r2SCAN meta-GGA predicts that YZr5O12 [P1] has a mean atomic volume of 11.8 A^3/atom.